Calculated properties

According to DFT (PBEsol), a neutral Si vacancy (next to 2 C) in GeSiC (Cm) (36-atom cell) has an electronic DOS in a window of about ±0.4 eV centered on the Fermi energy of 0.167 states/eV per atom.
According to DFT (PBEsol), a substitutional gold impurity at the rhodium site (AuRh) (site 2 of 2) in NbRh (P2/m) (on 1 of 12 sublattice sites) has an electronic DOS in a window of about ±0.4 eV centered on the Fermi energy of 0.906 states/eV per atom.
At the DFT (PBEsol) level, Mg2Hf2Zr (I4/mmm) shows an electronic DOS in a window of about ±0.4 eV centered on the Fermi energy of 0.759 states/eV per atom.
At the HSE06 hybrid DFT level, a substitutional rhenium impurity at the silicon site (ReSi) in Zr2Si (I4/mcm) (12.5% Re doping) shows an electronic DOS in a window of about ±0.4 eV centered on the Fermi energy of 0.573 states/eV per atom.
According to r2SCAN meta-GGA, a neutral vacancy on the hafnium sublattice (VHf) (site 1 of 3) in Hf3TiNbN5 (R3m) (40-atom host supercell) has an electronic DOS in a window of about ±0.4 eV centered on the Fermi energy of 0.312 states/eV per atom.
At the DFT (PBEsol) level, a substitutional strontium impurity at the barium site (SrBa) in BaCaAu2 (P4/mmm) (on 1 of 8 sublattice sites) shows an electronic DOS in a window of about ±0.4 eV centered on the Fermi energy of 0.631 states/eV per atom.
According to DFT-LDA, Ag substituting for In in CaIn2 (P63/mmc) (25% Ag) has an electronic DOS in a window of about ±0.4 eV centered on the Fermi energy of 0.475 states/eV per atom.
At the HSE06 hybrid DFT level, a neutral nickel antisite on the palladium site (NiPd) (next to 4 Au, 4 In and 3 Pd) in PdNiAuIn2 (P3m1) (30-atom host supercell) shows an electronic DOS in a window of about ±0.4 eV centered on the Fermi energy of 0.365 states/eV per atom.
According to DFT (PBEsol), Ca2Pt3PdAl4 (P-4m2) has an electronic DOS in a window of about ±0.4 eV centered on the Fermi energy of 0.503 states/eV per atom.
At the HSE06 hybrid DFT level, a neutral vacancy on the tin sublattice (VSn) (4-fold site) in Ba2Mg4Sn3Ge (P-4m2) (30-atom host supercell) shows an electronic DOS in a window of about ±0.4 eV centered on the Fermi energy of 0.222 states/eV per atom.
According to r2SCAN meta-GGA, a neutral vacancy on the aluminum sublattice (VAl) (site 1 of 5) in Ag5Al7 (Pm) (24-atom host supercell) has an electronic DOS in a window of about ±0.4 eV centered on the Fermi energy of 0.297 states/eV per atom.
According to DFT (PBEsol), a neutral Ge-on-Si antisite (site 8 of 8) in Si2CGe (Cm) (48-atom cell) (remark: doubtful: the cell isn't fully relaxed) has an electronic DOS in a window of about ±0.4 eV centered on the Fermi energy of 0.219 states/eV per atom.
According to TASK, Ba2InTe4 (P2_1/m) has an electronic DOS in a window of about ±0.4 eV centered on the Fermi energy of 0.065 states/eV per atom.
According to GAM, a neutral N interstitial in Sc6ZnAl5 (Cmmm) (36-atom cell) has an electronic DOS in a window of about ±0.4 eV centered on the Fermi energy of 0.487 states/eV per atom.
At the DFT (PBEsol) level, TaRh2Ga (P4/mmm) shows an electronic DOS in a window of about ±0.4 eV centered on the Fermi energy of 0.471 states/eV per atom.
At the DFT-LDA level, a substitutional zinc impurity at the indium site (ZnIn) (4-fold site) in In3O4 (I4_1/amd) (on 1 of 12 sublattice sites) shows an electronic DOS in a window of about ±0.4 eV centered on the Fermi energy of 0.134 states/eV per atom.